a vacancy of W beside O on Se's site in free-standing monolayer 2H-WSe2; r²SCAN+rVV10 (remark: not checked against measurements); binding energy for neutral defects (energy cost of separating the pair) 0.42 eV